DFT results

According to DFT (r2SCAN), the substitutional Mn-Mn pair on Co sites in Co (cobalt metal) (Fm-3m, cubic) (108-site supercell, 4.98 Å apart, on lattice sites 4.97 Å apart, sharing 1 host neighbour, parallel moments) has a Mn magnetic moment of 3.43 μ_B.
According to ωB97M-V//ωB97X-D3(BJ), the gas-phase dissociative electron attachment e⁻ + Si(OH)2(OMe)2 → Si(OH)(OMe)2⁻ + OH (remark: not checked against measurements) has an Eth (thermochemical, 0 K) of 4.40 eV.
According to harmonic transition-state theory on optB88-vdW//rev-vdW-DF2, the dissociation of adsorbed CH2OH into adsorbed CHOH and H on Ir(111) (remark: the same calculation in rev-vdW-DF2 missed its lab check on barriers) has a log10 kf(200 °C) in s⁻¹ of 8.3, a log10 kf(300 °C) in s⁻¹ of 9.1, a log10 kf(400 °C) in s⁻¹ of 9.6 and a log10 of the backward rate constant in site⁻¹ s⁻¹ at 300 °C and unit coverages of 4.5.
At the r²SCAN-D4//ωB97X-D3(BJ) level, F atom elimination from SiFBr3 upon gas-phase electron capture to leave the SiBr3⁻ anion (remark: not checked against measurements) shows an Eth (thermochemical, 0 K) of 3.32 eV.